Computed values

When a Ga atom (with a share of the trapped electrons; neighbours O at 1.84, 1.88 and 1.88 Å; nearest metal In at 2.64 Å; 4.38 Å from the defect) at an O vacancy holding one H (charge -1; as H on metal; the missing O was bonded to 1 In, 1 Ga and 2 Zn; nearest metals Zn at 1.7 Å, Ga at 2.0 Å, Zn at 2.3 Å, In at 2.5 Å and Zn at 3.2 Å) in InGaZnO4 (amorphous, low density, 4.75 g/cm³) is calculated with r²SCAN ΔSCF (remark: not checked against measurements; a learned potential made the glass; it may ionize in a larger cell; metals trap two of the electrons, and in HSE06 such forms are almost never as stable as charge +1; without the cell's charged background, about 0.2 eV higher per unit of positive charge), the Ga 2p XPS binding energy shift vs. the mean over Ga atoms in the defect-free film is -0.99 eV. We ran HSE06 ΔSCF on r²SCAN geometries on a Ga atom (neighbours O at 1.82, 1.85 and 1.88 Å; H at 1.59 Å; nearest metal Ga at 2.93 Å; 1.59 Å from the defect) at an O vacancy holding one H (charge +1; as H on metal; the missing O was bonded to 1 In, 1 Ga and 2 Zn; nearest metals Ga at 1.7 Å, In at 2.2 Å, Zn at 2.9 Å, Zn at 3.0 Å and Zn at 3.0 Å) in amorphous In-Ga-Zn oxide (In:Ga:Zn = 3:1:2) (remark: not checked against measurements; a learned potential made the glass; includes a lasting rearrangement of the glass; without the cell's charged background, about 0.2 eV higher per unit of positive charge) and found that its Ga 2p XPS binding energy shift vs. the mean over Ga atoms in the defect-free film is 0.31 eV. When a Ga atom (neighbours O at 1.84, 1.85, 1.85 and 1.90 Å; nearest metal Ga at 2.82 Å; 2.01 Å from the defect) at an O vacancy (charge +2; the missing O was bonded to 3 Ga; nearest metals Ga at 2.0 Å, Ga at 2.1 Å, Ga at 2.7 Å, Ga at 3.0 Å and Ga at 3.0 Å) in Ga2O3 in the amorphous state is calculated with LAK ΔSCF on r²SCAN geometries (remark: not checked against measurements; a learned potential made the glass; without the cell's charged background, about 0.2 eV higher per unit of positive charge), the Ga 2p XPS binding energy shift vs. the mean over Ga atoms in the defect-free film is 0.17 eV. We ran HSE06 ΔSCF on r²SCAN geometries on a Ga atom (neighbours O at 1.82, 1.82, 1.83 and 1.90 Å; nearest metal In at 2.90 Å) in amorphous In-Ga-Zn-O (In:Ga:Zn = 1:1:2) (melt-quench model no. 4, without defects) (remark: not checked against measurements; a learned potential made the glass) and found that its Ga 2p XPS binding energy shift vs. the mean over Ga atoms in the defect-free film is -0.33 eV. When a Ga atom (neighbours O at 1.82, 1.86 and 1.93 Å; H at 1.55 Å; nearest metal Ga at 3.20 Å; 1.55 Å from the defect) at an O vacancy holding one H (charge -1; as H on metal; the missing O was bonded to 2 Ga and 1 Zn; nearest metals Zn at 1.2 Å, Ga at 1.8 Å, Ga at 2.2 Å, Zn at 3.1 Å and Zn at 3.6 Å) in amorphous In-Ga-Zn-O (In:Ga:Zn = 1:3:2) is calculated with HSE06 ΔSCF on r²SCAN geometries (remark: not checked against measurements; a learned potential made the glass; metals trap two of the electrons, and in HSE06 such forms are almost never as stable as charge +1; includes a lasting rearrangement of the glass; without the cell's charged background, about 0.2 eV higher per unit of positive charge), the Ga 2p XPS binding energy shift vs. the mean over Ga atoms in the defect-free film is -0.43 eV. We ran PBEsol ΔSCF on r²SCAN geometries on a nearest-neighbor As_N–As_N pair in gallium nitride (charge +2, atom: Ga with 2 N at 1.85 Å, 2 As at 2.33 Å and 1 Ga at 2.70 Å, 2.3 Å from the defect) (remark: such values missed their lab check, which had only other elements) and found that its Ga 2p core-level binding energy shift from the defect-free crystal is 1.21 eV. When Ga on Si's site next to S on O's site in α-quartz SiO2 (P3221) (charge +1, atom: Ga with 3 O at 1.75 to 2.06 Å and 1 S at 2.34 Å, part of the defect) is calculated with HSE06 ΔSCF on r²SCAN geometries (remark: such values missed their lab check, which had only other elements), the Ga 2p core-level binding energy shift relative to substitutional Ga on the Si site in charge state -1 is 3.26 eV.